| crystal | space group | functional | remark | result |
|---|---|---|---|---|
| orthorhombic CoSb2 | Pnnm | DFT (r2SCAN) | has imaginary modes | minimum phonon frequency (negative if imaginary) -91 1/cm; ω_max 254 1/cm |
| YFe(AsO4)2 | I-4m2 | r2SCAN+U | has imaginary modes | minimum phonon frequency (negative if imaginary) -17 1/cm; ω_max 968 1/cm; highest zone-center longitudinal optical phonon frequency 959 1/cm |
| paraelectric SrBi2Ta2O9 | I4/mmm | DFT (r2SCAN) | has imaginary modes | minimum phonon frequency (negative if imaginary) -109 1/cm; ω_max 965 1/cm; highest zone-center longitudinal optical phonon frequency 785 1/cm |
| triclinic BiHgN | P-1 | r2SCAN+rVV10 | has imaginary modes | minimum phonon frequency (negative if imaginary) -37 1/cm; ω_max 2378 1/cm |
| cubic MnTiF6 | Fm-3m | r2SCAN+U | has imaginary modes | minimum phonon frequency (negative if imaginary) -34 1/cm; ω_max 706 1/cm; highest zone-center longitudinal optical phonon frequency 703 1/cm |
| CuNiRhF6 | P42nm | r2SCAN+U | has imaginary modes | minimum phonon frequency (negative if imaginary) -174 1/cm |
| monoclinic Sr2LaWO6 | C2/m | r2SCAN+U | has imaginary modes | minimum phonon frequency (negative if imaginary) -69 1/cm; ω_max 770 1/cm |
| monoclinic C4H6ClCuN10 | P2/c | r2SCAN+rVV10 | has imaginary modes | minimum phonon frequency (negative if imaginary) -39 1/cm; ω_max 3173 1/cm; highest zone-center longitudinal optical phonon frequency 3173 1/cm |